{"compound": "tetragonal Se2 Si1", "space_group": "I-42d, no. 122", "system": "substitutional arsenic impurity at the selenium site (AsSe)", "method": "r²SCAN+rVV10 with HSE06 band edges", "PL band width W(300 K) for electron capture by the 0 state [eV]": 0.34}
{"compound": "triclinic Mo2 N7 Sr5", "space_group": "P-1, no. 2", "system": "nitrogen vacancy defect (VN), atomic position 2i: 0.47, 0.35, 0.42", "method": "r²SCAN with HSE06 band edges", "remark": "further charges may be stable", "full width at half maximum of the emission band at room temperature for hole capture at charge 0 [eV]": 0.45}